crystal & space group & case & theory & remark & surface energy [J/m²] \\
\hline
Hf3Os3GeSb2 & P-62m & (11-21) surface & r2SCAN & - & 1.37 \\
tetragonal Si$_2$BAs & I$\bar{4}$2d, No. 122 & (114) face & r2SCAN & may be polar & 1.57 \\
orthorhombic TaWB$_2$ & Amm2, No. 38 & (111) face & r2SCAN & - & 2.76 \\
monoclinic KNd$_2$NbO$_6$ & P2$_1$/c, No. 14 & (011) face & r2SCAN & - & 0.84 \\
monoclinic Pt$_2$Bi$_5$ & C2/c, No. 15 & (001) face & r2SCAN & perhaps lowered by a distortion & 0.50 \\
CoSn2 & I4/mcm & (101) surface & r2SCAN & - & 0.72 \\
Ta2AuAl3 & P63/mmc & (21-30) surface & r2SCAN & - & 2.01 \\
Hf2S3 & C2/m & (001) surface & r2SCAN & - & 0.68 \\
orthorhombic Sm$_2$RhGe$_3$ & Fmmm, No. 69 & (111) face & r2SCAN & - & 1.00 \\
hexagonal MoRu$_3$ & P$\bar{6}$m2, No. 187 & (0001) face & LDA & - & 2.85 \\
hexagonal Gd$_3$Mg$_3$In$_2$Pb & P$\bar{6}$2m, No. 189 & (0001) face & r²SCAN+rVV10 & - & 1.15 \\
monoclinic Ba$_3$Ge$_2$Se$_7$ & P2$_1$/c, No. 14 & (10$\bar{1}$) face & r²SCAN+rVV10 & - & 0.53 \\